| Formula | Symmetry | System | Theory | Remark | IP [eV] |
|---|---|---|---|---|---|
| Cr2Si2TeS5 | - | sheet | GGA-PBE | not the ground state; doubtful | 5.4 |
| Ga2O3 | - | (100) film, thickness ≈ 12 Å, In substituted for the outermost Ga | PBEsol+D3(BJ) | - | 6.7 |
| ferroelectric LiTaO3 (11-20) | - | 7.7 Å thin film | GGA-PBE | - | 7.1 |
| Lu2Si2O7 | C2/m | (110) surface, 10.6 Å film | revPBE | - | 6.3 |
| rhombohedral SnSb2Se2Te2 | R3m, no. 160 | sheet, 1 layer thick | r2SCAN+rVV10 | doubtful | 4.7 |
| orthorhombic Li2PdO2 (010) | Immm, no. 71 | 3.8 Å thin film | GGA-PBEsol | - | 3.9 |
| rhombohedral GeSb2Se4 | R3m, no. 160 | sheet, 1 layer thick | revTPSS | doubtful | 5.7 |
| rhombohedral Sn2SSe (11-20) | R-3m, no. 166 | 8.3 Å thin film | HSE06 hybrid DFT | - | 4.8 |
| rhombohedral GaIn3As4 (11-20) | R3m, no. 160 | 8.6 Å thin film | HSE06+D3(BJ)-ATM | - | 5.3 |
| α-LiAlO2 | R-3m | (11-20) surface, 5.7 Å film | HSE06@PBE | - | 7.3 |
| Mg4Se3Te | Cm | (010) surface, 10.7 Å film | GGA-PBEsol | - | 6.0 |
| MgGeN2 | P3m1 | (11-20) surface, 9.7 Å film | HSE06 hybrid DFT | - | 5.7 |
| ScAlN2 | Cm | (010) surface, 15.4 Å film | rev-vdW-DF2 | - | 4.2 |
| Hf2ZrS3Se3 | - | neutral zirconium antisite on the hafnium site (next to 5 S and 1 Se) in a sheet, 27-atom simulation cell | HSE06 hybrid DFT | - | 6.3 |
| PdPtTe4O10 | P-1 | sheet, 2 layers | DFT-LDA | - | 4.5 |
| ZnTe | - | (10-10) film, about 11 Å thick, with S for the outermost Te | PBE+D3 | - | 5.3 |
| orthorhombic RbAlO2 (010) | Pna2_1, no. 33 | 11.9 Å thin film | GGA-PBE | - | 4.5 |
| rhombohedral CeZrO2S2 | R3m, no. 160 | sheet, 1 layer thick | HSE06 hybrid DFT | doubtful | 8.0 |
| pseudobrookite-type MgTi2O5 (001) | - | 9.9 Å thin film | GGA-PBE | - | 6.1 |
| monoclinic Al4P3As (010) | Cm, no. 8 | 3.9 Å thin film | PBE+D3(BJ) | - | 5.7 |
| InGa2P2As | - | (100) film, film thickness ~8 Å, plane indexed on the ordered lattice | HSE06@PBE | - | 5.5 |
| HSnPO3 | Cc | sheet, 1 layer | r2SCAN+rVV10 | - | 6.4 |
| rhombohedral MgHgSe2 (11-20) | R3m, no. 160 | 6.4 Å thin film | HSE06@PBE | - | 6.2 |
| monoclinic LaYO3 (001) | C2/m, no. 12 | 5.7 Å thin film | vdW-DF-C09 | - | 4.9 |
| rhombohedral Hg4ZnSe5 (11-20) | R3m, no. 160 | 4.3 Å thin film | GGA-PBE | - | 5.4 |
| hexagonal-diamond Ge | P63/mmc | (10-10) surface, 10.4 Å film, hydrogen-capped | GGA-PBE | - | 3.8 |
| trigonal Al2NP (11-20) | P3m1, no. 156 | 3.5 Å thin film | DFT-LDA | - | 5.9 |
| Y2O3 | R-3c | (0001) surface, 5.0 Å film | GGA-PBE | - | 3.4 |
| cotunnite-type CaH2 | Pnma | (100) surface, 14.8 Å film | r2SCAN+D4 | - | 5.6 |
| HfTiO4 | P-421m | (100) surface, 7.0 Å film | DFT-LDA | - | 7.9 |
| Cd3ZnSSe3 | Cm | (010) surface, 4.2 Å film | GGA-PBEsol | - | 6.0 |
| triclinic Re3S4Cl | P-1, no. 2 | sheet, 1 layer thick | DFT-LDA | - | 6.9 |